Calculated properties

Task: estimate the r2SCAN ΔSCF on r2SCAN+rVV10 geometries result for a C atom (in C4H12NO3Si; bonded to 3 H and Si) of the adsorbed product of the step O-SiMe2(NMe2)* + O3 → O-SiMe(NMe2)(OOOMe)* (earlier: SiMe2(NMe2)2 binds at O-H and loses NMe2 as HNMe2) on α-cristobalite SiO2(101) with 4.9 single silanols per nm² (coverage 0.61 per nm²) (remark: its lab check passed, but had no case like this; the product may have lower forms).
Answer: core-level C 1s binding energy (from the vacuum level of the adsorbate-free surface, calibrated to one measured line) 289.83 eV